Computed values

1. cubic Mo3Si (No. 223), 0.2 atomic percent excess molybdenum: PBEsol + dilute-defect thermodynamics (remark: the same calculation in r2SCAN missed its lab check on diffusion in compounds; a lower path may exist; the path's top is no true saddle, so the barrier is a little low) apparent activation energy for interstitial-mediated diffusion at 300 °C, Si interstitial, formation plus migration 8.28 eV